ScPtAl2 (#123) by r2SCAN → volume per atom 16.8 Å3/atom
Ir3Pt2P2 (#63), compare: mixture by BEEF-vdW → formation energy calculated with the BEEF-vdW functional -0.335 eV/atom, formation energy uncertainty from the BEEF-vdW ensemble 0.087 eV/atom, ensemble error estimate for the energy with respect to the mixture of competing phases 24 meV/atom, ensemble fraction with E < E(competing-phase mixture) 50 %
AgCu2SbO4 (P2/c) by r²SCAN+rVV10 → density 6.66 g/cm3, ΔE vs. competing phases 122 meV/atom, cohesive energy Ec 4.08 eV/atom
Bi2InOsO7 (#38) by r2SCAN → compression modulus 147 GPa